{"compound": "Ti2Ag", "space_group": "I4/mmm", "system": "silicon replacing silver (Si_Ag), 1/9 substitution", "method": "DFT-HSE06", "mean density of states in a window of roughly ±0.4 eV centred on EF [states/eV per atom]": 0.482}
{"compound": "InGa4AlP6", "space_group": "Pmm2", "system": "boron replacing gallium (B_Ga) (site 2 of 4), 1/8 substitution", "method": "SCAN+rVV10", "remark": "doubtful: it includes the strain energy of another functional's geometry", "energy of substitution [eV]": 1.15}